DFT results

| crystal | system | functional | remark | result |
|---|---|---|---|---|
| OH-terminated m-ZrO2(-111) (4.5 bridging OH nm⁻²) | O atom (in C2H3O2; bonded to C, and to Zr of the surface) of reacted acetic acid (split into C2H3O2 (on Zr) and H (on O)), coverage 0.75 × 10¹⁴ cm⁻² | r²SCAN+rVV10 | other products may be lower | bond length O-C 1.28 Å; bond length O-Zr (to the surface) 2.18 Å; height above the adsorbate-free surface's top heavy atom 0.5 Å |
| methylated amorphous SiO2 (a model of SiOCH), with 2.8 Si-CH3 and 1.4 OH per nm² | reaction C4H10O3P* + H2O → BuPO3H2 + OH* at a full inhibitor layer of butylphosphonic acid (bound by BuPO3H2 + OH* → PC4H10O3* + H2O; 0.7 per nm²), 1.45 nm² cell | r²SCAN+rVV10 | one patch of a glass that a learned potential made; the saddle covers only an earlier part of the step; the slab may have a lower form | Bader charge of the reacting Si atom at the transition state 3.36 e; Bader charge of the reacting H atom at the transition state 0.66 e |
| gaseous ZrCl3Br⁻ | doublet, anion of: bromotrichlorozirconium | ωB97X-D3(BJ) | - | Hirshfeld charge on the Zr atom 0.33 e; Hirshfeld charge on each Cl atom -0.33 e; Hirshfeld charge on the Br atom -0.34 e; Hirshfeld spin population on the Zr atom 0.83; Hirshfeld spin population on each Cl atom 0.04; Hirshfeld spin population on the Br atom 0.05 |
| gas-phase dissociative electron attachment e⁻ + RhCp(C2H4)2 → Rh(C2H4)2 + Cp⁻ | - | B2GP-PLYP-D3(BJ)//ωB97X-D3(BJ) | not checked against measurements | thermochemical threshold energy at 0 K 1.98 eV |